non-crystalline In–Ga–Zn oxide with [In]:[Ga]:[Zn] = 2:1:1, Ga atom (bonded to 4 O at 1.79 to 1.89 Å), pristine, quenched model 5 by r2SCAN meta-GGA (remark: such values missed their lab check; a learned potential made the glass; the sign means little, as η is near 1) => ⁷¹Ga quadrupolar coupling constant C_Q 13.6 MHz, asymmetry parameter η of the electric field gradient tensor 0.97
beta-Ga2O3 (space group C2/m), C on O's site next to Ti on Ga's site, in its lowest form at each charge by HSE06 hybrid DFT (remark: the pair may not be bound; not checked against measurements) => Ω$_{rel}$ for q = +3 with E$_{F}$ at the valence-band maximum 8.4 Å³, charge-state +3 relaxation volume, Fermi level pinned to the conduction band edge 30.7 Å³, ∂E^f/∂ε$_{biax}$, (001) plane, tensile ε > 0, q = +3, E$_{F}$ = VBM -53 meV/%, ∂E$_{form}$/∂ε for [100] uniaxial loading with free lateral relaxation, tensile strain positive, charge +3, Fermi energy at the VBM 54 meV/%
clean Si(100)-p(2×2) with buckled dimers, C atom (in C3H9Si; bonded to 3 H and Si; one of 3 alike) of the adsorbed product of the step SiMe3(NMe2) → SiMe3* + NMe2*, adsorbate coverage of 0.85 per nm² by r2SCAN on r2SCAN+rVV10 geometries (remark: the product may have lower forms) => initial-state Bader charge of C (no core hole) -0.72 e, Bader charge of C with the core hole (hole charge included) -1.40 e, Bader electrons gained by the adsorbate upon core-hole creation (overestimates the charge transfer) 0.52, highest minus lowest initial-state C 1s core-level shift (CLS) among like atoms 0.07 eV
neutral Mo atom interacting with a neutral Hf atom in vacuum, spin-polarized (unrestricted), lowest state found by scalar-relativistic MP2 (remark: less sure, as one determinant describes the pair poorly; unlike r2SCAN's) => number of spin-up minus spin-down electrons with the atoms 1.8 Å apart 0.00, number of spin-up minus spin-down electrons with the atoms 2.2 Å apart 0.00
($\bar{1}$11)-oriented monoclinic HfO$_{2}$ after surface hydroxylation (2.3 × 10¹⁴ terminal and 2.3 × 10¹⁴ bridging OH groups/cm²), F atom (bonded to C; one of 2 alike) of intact adsorbed CHF3, adsorbate coverage of 0.76 per nm² by PBEsol ΔSCF on r2SCAN+rVV10 geometries (remark: not checked against measurements) => F 1s core-level shift (CLS) from the line of F bound to C in gas-phase CHF$_{3}$ -0.90 eV
pair of neutral Ga atoms in vacuum, in the lowest electronic state located by scalar-relativistic r2SCAN => ε$_{HOMO}$(R = 2 Å) -4.78 eV, ε$_{HOMO}$(R = 2.2 Å) -4.52 eV
amorphous InGaZnO$_{4}$, O atom (bonded to 3 Ga; 3.14 Å from the defect) at interstitial H (charge +1; as a hydroxyl; nearest metals Ga at 2.5 Å, Zn at 2.5 Å, Zn at 2.5 Å, Zn at 2.6 Å and Ga at 3.0 Å) by HSE06 on r2SCAN geometries (remark: such values missed their lab check; a learned potential made the glass) => ¹⁷O quadrupolar coupling constant C_Q 5.88 MHz
half-monolayer (2×1) phase of O in triply coordinated sites on Mo(110), C atom (in C9H17HfN2; bonded to H, 2 C and Hf; one of 5 alike) of reacted HfCp(NMe2)3 (split into C9H17HfN2 (on Mo and O) and C2H6N (on Mo)), adsorbate coverage of 0.89 per nm² by r2SCAN ΔSCF on r2SCAN+rVV10 geometries (remark: its lab check passed, but had no case like this; other products may be lower) => C 1s binding energy (referenced to the Fermi level, calibrated to one measured line) 284.80 eV
amorphous SiO2 with 4.1 OH per nm², reaction O-H* + ZrCl4 → O-ZrCl3* + HCl at a full inhibitor layer of (dimethylamino)trimethylsilane (bound by SiMe3(NMe2) + H* → SiC3H9* + C2H7N; 2.8 per nm²), less one molecule per cell,, 1.45 nm² cell by r2SCAN+rVV10 (remark: one patch of a glass that a learned potential made; the slab has a lower form) => Bader charge on the reacting O atom in the transition state -1.47 e, Bader charge on the reacting H atom in the transition state 0.49 e, Bader charge on the reacting Zr atom in the transition state 2.46 e, Bader charge on the reacting Cl atom in the transition state -0.54 e
one Nb atom on free-standing monolayer 1H-MoS2 with a vacancy of one Mo and all its six S neighbours by RPBE on r2SCAN+rVV10 geometries (remark: not checked against measurements; the empty opening is metastable; leaving the opening costs more) => permeation barrier across the sheet, referenced to the landing site 0.75 eV
atomic I adsorbed on Si-terminated tetragonal WSi2(112) by rev-vdW-DF2 => adsorption zero-point energy difference, adsorbed minus free state 0.01 eV, Bader net charge Q$_{ads}$ -0.46 e, ΔΦ (after minus before adsorption) at one adsorbate per 1.24 nm² 0.21 eV, highest harmonic vibrational frequency of the adsorbate 133 1/cm
Si-terminated fluorite CoSi2(111) / MnP-type NiSi(010) junction, bottom layer named first, 9:4 surface-cell coincidence, residual strain ≤ 2.3%, close-packed rows at 14° to those of the preceding crystal by r2SCAN meta-GGA (remark: an idealized interface) => net Bader charge per unit area of the lower CoSi$_{2}$ 0.5 e/nm², net Bader charge per unit area on the top NiSi -0.5 e/nm²
amorphous In-Ga-Zn oxide (In:Ga:Zn = 1:4:1), Ga atom (neighbours O at 1.86, 1.91, 1.92, 1.94 and 1.98 Å; nearest metal Zn at 2.74 Å; 4.76 Å from the defect) at an O vacancy holding one H (charge 0; as H on metal; the missing O was bonded to 1 In and 3 Ga; nearest metals Ga at 1.8 Å, Ga at 2.0 Å, Ga at 2.4 Å, In at 2.5 Å and Ga at 3.3 Å) by r2SCAN meta-GGA (remark: a learned potential made the glass; this form is never the stable one in HSE06) => s-like net spin within the atom's PAW radius 0.003 electrons, atomic p spin population (PAW sphere) 0.003 electrons, l = 2 spin population in the atom's PAW augmentation sphere 0.001 electrons
the reaction CH3CH2CH* → CH3CH2C* + H* on Ru(10-15) by rev-vdW-DF2 (remark: this method missed its lab check) => barrier height from the adsorbed reactant to the transition state 0.11 eV
gaseous SnCl4(NMe3), name: tetrachloro(trimethylamine)tin by PBE0-D3(BJ)//ωB97X-D3(BJ) (remark: not checked against measurements) => ionisation energy (vertical) 10.18 eV, adiabatic ionization potential (cation consists of loosely bound fragments) 8.01 eV, vertical electron affinity 0.96 eV, EA_adiab 2.17 eV, E(neutral) − E(anion) at the anion's equilibrium geometry 3.06 eV
Si (Fd-3m) with Ge on 1.56% of the Si sites (7.7×10²⁰ cm⁻³), periodic array of neutral dopants, at the undoped r2SCAN lattice, no spin-orbit coupling by LAK on r2SCAN geometries (remark: the same calculation in HSE06 missed its lab check) => calculated energy gap change due to doping, between the band edges of host character -0.007 eV